According to DFT-r2SCAN, thortveitite-type Co2P2O7 (remark: without LO-TO splitting) has a highest phonon wavenumber at q = 0 (without LO–TO splitting) of 1152 cm-1. According to r²SCAN+D3(BJ), AlCl3 (R-3) (remark: without LO-TO splitting) has a highest phonon wavenumber at q = 0 (without LO–TO splitting) of 449 cm-1. According to DFT-PBEsol, TiRhCuAl (F-43m) (remark: without LO-TO splitting) has a highest phonon wavenumber at q = 0 (without LO–TO splitting) of 300 cm-1. At the DFT-PBEsol level, Mg4SnSe2Te3 (R3m) (biaxially strained by +1% in the (0001) plane) (remark: without LO-TO splitting) shows a highest phonon wavenumber at q = 0 (without LO–TO splitting) of 281 cm-1.